Computed values

- NaMg2GaTe4 (sodium magnesium gallium telluride) in I-42m, tetragonal, (103) face: r2SCAN+rVV10 specific surface energy 0.48 J m⁻²
- Nb6O (niobium oxide) in C2/m, monoclinic, (13-1) face: DFT-PBEsol specific surface energy 2.50 J m⁻²
- Na2Tl5Ag3Mg2Hg2S14(601) in C222, orthorhombic: DFT (r2SCAN) specific surface energy 0.39 J m⁻²
- TiMoSb (titanium molybdenum antimonide) in I4/mmm, tetragonal, (001) face: DFT (r2SCAN) specific surface energy 0.52 J m⁻²
- tungsten silicide(11-2) in C2/c, monoclinic: DFT (r2SCAN) specific surface energy 2.15 J m⁻²
- intermetallic Eu2Pd3Ag14(10-10) in R-3m, rhombohedral: DFT (r2SCAN) specific surface energy 1.01 J m⁻²
- LaLuSe3 (lanthanum lutetium selenide) in Cmcm, orthorhombic, (023) face: r2SCAN+rVV10 specific surface energy 0.82 J m⁻²
- Ca2MgTeO6(10-1) in P-1, triclinic: DFT (r2SCAN) specific surface energy 1.00 J m⁻²
- Ba2PtO3 in Immm, (001) surface: DFT (r2SCAN) specific surface energy 0.52 J m⁻²
- Ag3As2O7(100) in Pnma, orthorhombic: DFT (r2SCAN) (remark: perhaps lowered by a distortion) specific surface energy 0.41 J m⁻²
- Ag2CdGeTeSe3(001) in Cm, monoclinic: r2SCAN+rVV10 (remark: may be polar) specific surface energy 0.83 J m⁻²
- Cu15O16 (copper oxide) in P-1, triclinic, (001) face: r2SCAN+U+rVV10 specific surface energy 0.40 J m⁻²
- Ta3Fe4AlSb2 (tantalum iron aluminum antimonide) in P3m1, trigonal, (10-14) face, ISPIN = 1: DFT (r2SCAN) (remark: may be polar) specific surface energy 2.43 J m⁻²
- BaSr11Fe8O24 in Cm, (110) surface: r2SCAN+U specific surface energy 0.91 J m⁻²
- ZrTi2O6 (zirconium titanium oxide) in P1, triclinic, (1-13) face: DFT (r2SCAN) specific surface energy 1.18 J m⁻²
- AuHf30SbC15Br29(001) in Cm, monoclinic: DFT (r2SCAN) specific surface energy 0.03 J m⁻²
- HfW2O6 (hafnium tungsten oxide) in Pnma, orthorhombic, (111) face: DFT (r2SCAN) specific surface energy 1.55 J m⁻²
- MgCu2Si2 (magnesium copper silicide) in I4/mmm, tetragonal, (213) face: DFT-PBEsol specific surface energy 1.22 J m⁻²
- NaBaHfSbO6(110) in P4/nmm, tetragonal: DFT (r2SCAN) specific surface energy 1.30 J m⁻²
- Ag2SiO3 in P212121, (011) surface: DFT (r2SCAN) specific surface energy 0.69 J m⁻²
- LaOs4B4 (lanthanum osmium boride) in P42/n, tetragonal, (110) face: DFT (r2SCAN) specific surface energy 2.19 J m⁻²
- manganese silicide(101) in Pnma, orthorhombic: DFT (r2SCAN) specific surface energy 1.59 J m⁻²
- Pb2(BF4)F3(11-23) in R-3m, rhombohedral, alternative termination: r2SCAN+rVV10 (remark: perhaps lowered by a distortion) specific surface energy 0.14 J m⁻²
- Pt14AlGe (platinum aluminum germanide) in P4/mmm, tetragonal, (101) face: DFT (r2SCAN) specific surface energy 1.56 J m⁻²